Calculated properties

Hf1 Si4 Ti1 (Amm2), substitutional Al on the Si site (site 3 of 4), dopant: Al, 12.5% / PBE / electronic DOS in a window of about ±0.4 eV centered on the Fermi energy 0.265 states/eV per atom
tetradymite-type Sb2SeTe2 (R-3m), neutral Sb vacancy, 35-atom cell, from the pure elements / PBE+D3(BJ) / E<sub>f</sub> 1.91 eV
Ga1 N3 Sc1 Y1 (Imm2) / PBEsol / mean atomic volume 11.8 Å³ per atom
1T-palladium ditelluride(10-10) surface, thickness t = 14.2 Å / PBE / vacuum work function 4.78 eV
Cd2 Hf1 Sb4 Sr1 Zn2 (P2/m) / LAK (remark: doubtful: it includes the strain energy of another functional's geometry) / formation enthalpy -0.16 eV/atom
CsCl-type CsH (Pm-3m), (110) surface, 5.4 Å film / HSEsol / valence band maximum below the vacuum level 3.45 eV
Al3 As5 Ga2 (P1), neutral Al on the Ga site (site 1 of 2), supercell size: 30 atoms / PBEsol0 / calculated widest band gap in the vicinity of the Fermi level 2.620 eV / calculated energy separation between the highest filled and lowest empty states 2.620 eV
gallium monotelluride (R3m), 2D form, 2-layer stack / optB88-vdW / electron band mass 0.28 m₀
Ge2 Si2 Ti1 V1(100) surface (C2), thickness t = 8.3 Å / LDA (remark: doubtful: it includes the strain energy of another functional's geometry) / surface energy γ 1.91 J/m2
Li1 N1 S3 (R-3c) / PBE (remark: doubtful: it includes the strain energy of another functional's geometry) / formation enthalpy 0.08 eV/atom
Ba1 N2 Si1(001) surface (Cmce), thickness t = 3.8 Å / PET-MAD-S 1.6 (machine-learned potential) / surface energy γ 1.28 J/m2
gallium(III) antimonide, neutral Ga on the Sb site, in the antimony-rich limit, using a cell of 32 atoms / PBEsol+D3(BJ) (remark: doubtful: it includes the strain energy of another functional's geometry) / E<sub>f</sub> 1.10 eV
Al4 S1 Se3 (P3m1), substitutional Sn on the Al site (site 4 of 4), dopant: Sn, 6.25% / PBE+D3(BJ) / a-axis lattice constant 3.690 angstrom / lattice parameter c 16.14 angstrom / mean dopant–neighbour distance over the 4 closest atoms 2.645 angstrom / relative change in mean atomic volume -0.043 %
wurtzite magnesium telluride(11-20) surface (P6<sub>3</sub>mc), thickness t = 6.8 Å / HSE06@PBE / calculated E<sub>g</sub> 3.46 eV [lab value: bulk MgTe (β, wurtzite, P63mc): band gap = 3.49 eV (direct)]
C2 Ge3 Si5(100) surface (I-4m2), thickness t = 5.4 Å / PBEsol / vacuum work function 4.92 eV
Sn1 Ta1 Te4 (P2/m), 2D form, 2-layer stack / vdW-DF-cx / vacuum work function 5.08 eV
Cl1 Cs1 F1 H1(010) surface (Ima2), thickness t = 6.9 Å / SevenNet-l3i5 (machine-learned potential) / surface energy γ 0.11 J/m2
C1 Na2 S1 Sr2 (P-6), neutral vacancy on the Sr sublattice, supercell size: 36 atoms / PBEsol / net magnetic moment of the simulation cell (spin only) 1.999 μ_B / maximum local spin moment 0.239 μ_B
Ag6 As1 O8 P1 (P23) / PBEsol (remark: doubtful) / electronic DOS in a window of about ±0.4 eV centered on the Fermi energy 0.073 states/eV per atom
WMo2 (P-3m1), Nb substituting for W, under +1.2% of biaxial strain in the (0001) plane ({111} on the underlying cubic axes), 11.1% Nb / rSCAN / electronic DOS in a window of about ±0.4 eV centered on the Fermi energy 0.554 states/eV per atom
moly disulfide, 2D form / rVV10 / electron affinity 4.44 eV
Hg1 Se1 Te5 Zn5 (P3m1), substitutional Li on the Zn site (site 2 of 5), 1 out of 15 / PBEsol / a-axis lattice constant 4.269 angstrom / lattice parameter c 21.26 angstrom / mean dopant–neighbour distance over the 4 closest atoms 2.675 angstrom / relative change in mean atomic volume -0.122 %
2H-SiGe(10-10) surface, H-capped slab of thickness 16.9 Å / GLLB-SC / calculated smallest direct gap 1.064 eV
Ni1 Ti2(111) surface (Fm-3m), thickness t = 6.8 Å / MEAM (force field) / surface energy γ 2.34 J/m2